Calculated properties

The nearest metal to an H on metal at an O vacancy holding one H (charge -1; with two electrons trapped on metals) in amorphous mixed oxide of indium, gallium and zinc in the atomic proportions 1:3:6 was studied in r²SCAN ΔSCF (remark: not checked against measurements; a learned potential made the glass; some sites may ionize in a larger cell; some sites include a lasting rearrangement of the glass; most sites are probably less stable than at charge +1), where its 1-sigma scatter of the Zn 2p core-electron binding energy shift (ΔCEBE) across 16 sites where the atom concerned is zinc equals 0.25 eV.
Within RPBE at r²SCAN's lattice, Sc at the Hf position next to the H interstitial (Sc_Hf–H_i) in o-hafnium dioxide (#29) (charge 0, C1 symmetry, local vibrational mode: the highest of 3, mainly a stretch of O-H) is found to have a harmonic vibrational wavenumber of 3533 cm^-1.
Within LAK on r²SCAN geometries, a Ga atom (bonded to 4 O; 3.71 Å from the defect) at interstitial H (charge +1; as a hydroxyl; nearest metals Zn at 2.4 Å, Zn at 2.4 Å, Zn at 2.4 Å, Zn at 2.6 Å and In at 2.7 Å) in amorphous mixed oxide of indium, gallium and zinc in the atomic proportions 1:1:4 (remark: such values missed their lab check; a learned potential made the glass; includes a lasting rearrangement of the glass) is found to have a nuclear quadrupole coupling constant C_Q of ⁷¹Ga of -13.2 MHz.
Within dielectric-dependent range-separated hybrid r²SCAN, an adatom of Ga on free-standing monolayer 2H-MoTe2 (remark: a charge is only barely stable) is found to have a most stable charge state for E_F at midgap of 1 e, a highest thermodynamically stable charge state of 1 e and a smallest stable q (signed) of -1 e.